r2SCAN gives YGaCl6 (Fm-3m) an E_form of -1.78 eV/atom. SevenNet-l3i5 (machine-learned potential) gives SrPtNi4 (P-6m2) an E_form of -0.17 eV/atom. SCAN predicts that Ga6S2OSe6 (Imm2) (remark: doubtful: it includes the strain energy of another functional's geometry) has an E_form of -0.77 eV/atom. PBEsol gives Mg2CdZn4O7 (R3m) an E_form of -1.74 eV/atom. r2SCAN gives KLiCd3O4 (Cm) an E_form of -1.41 eV/atom. r2SCAN gives CaMgAg2Al2 (P-3m1) an E_form of -0.23 eV/atom. MS1 predicts that Mg3HgZn3O7 (R3m) (remark: doubtful: it includes the strain energy of another functional's geometry) has an E_form of -1.79 eV/atom. PBEsol predicts that V4Cd5O12 (C2/c) has an E_form of -1.71 eV/atom. mBEEF predicts that Ba2GaSe (Cmcm) (remark: doubtful: it includes the strain energy of another functional's geometry) has an E_form of -1.34 eV/atom. RPA@PBEsol gives VPt (P4/nmm) (remark: doubtful: it includes the strain energy of another functional's geometry) an E_form of -0.46 eV/atom. r2SCAN predicts that Sc2CuO4 (I4/mmm) has an E_form of -2.79 eV/atom. HSE06 predicts that SrMgNiPdSi2 (P21/m) (remark: doubtful: it includes the strain energy of another functional's geometry) has an E_form of -0.61 eV/atom.